DFT results

| crystal | symmetry | case | functional | remark | result |
|---|---|---|---|---|---|
| Nb3Ru4Sn | R-3m | - | DFT (r2SCAN) | doubtful: the average over energy may be far from the value at the Fermi level itself, and can even change the other way | electronic DOS in a window of about ±0.2 eV centered on the Fermi energy 1.147 states/eV per atom |
| CoCu5Pd3 | Imm2, no. 44 | - | DFT-LDA | - | electronic DOS in a window of about ±0.2 eV centered on the Fermi energy 0.965 states/eV per atom; near-EF spin polarization -66.61 %; maximum atom-resolved spin moment 1.689 μB |
| AlCu2Ti3 | P4/mmm, no. 123 | - | LDA (VWN) | - | electronic DOS in a window of about ±0.2 eV centered on the Fermi energy 1.034 states/eV per atom |
| MoNi5 | P-62m | at 10 GPa | OFR2 | - | electronic DOS in a window of about ±0.2 eV centered on the Fermi energy 1.100 states/eV per atom |